First-principles data

Within WC, Ni2MnFe [P-6m2] (1/1 superlattice) is found to have a calculated band gap of 0.00 eV.
CdZnSeTe [P3m1] was studied in PBEsol, where its E_form equals -0.49 eV/atom.
Within PBEsol, Hf3Zr3C2N2 [R-3] (2/2 superlattice) is found to have a crystallographic density D_x of 10.02 g cm⁻³, an average nearest-neighbor distance ⟨d_NN⟩ of 2.253 Å, a unit-cell parameter a of 5.610 Å, a c-axis lattice parameter of 31.40 Å, a mean bond length at the Zr site for 4-fold coordination of 2.285 Å and a mean bond length at the Hf site for 4-fold coordination of 2.263 Å.
ordered Mo0.25W0.75 [R-3m] was studied in WC (remark: doubtful: it includes the strain energy of another functional's geometry), where its E_form equals -0.01 eV/atom.
Cs2CdPbF6 [Fm-3m] (1 + 1 superlattice) was studied in LDA, where its hole effective mass m_h* harmonically averaged over directions equals 0.757 m_0.
Within PBE, In3NPSb [P3m1] is found to have a volume per atom of 25.6 Å3/atom.
Within SevenNet-0 (machine-learned potential), Li2AgAuPd2O4 [Pmm2] (2/2 superlattice) is found to have a volume per atom of 12.6 Å3/atom.
A sheet of MnBi2Te4 (two layers, parallel, Te over a deeper Te) was studied in PBE+D3(BJ), where its electron affinity χ equals 4.09 eV.
Within PBEsol, BiFeO3 [R3c] (remark: not the ground state; doubtful) is found to have an average DOS within approximately ±0.4 eV of the Fermi level of 0.602 states/eV per atom.
Within PBE+D3(BJ), Tl2AlGaSe2Te2 [R3m] (1 + 1 superlattice) is found to have an average DOS within approximately ±0.4 eV of the Fermi level of 0.148 states/eV per atom.
CuNi2Ge2 [Pmma] was studied in r²SCAN, where its calculated band gap equals 0.00 eV.
Within PBEsol, CsGeI2Br [Pmmm] is found to have a volume per atom of 37.6 Å3/atom.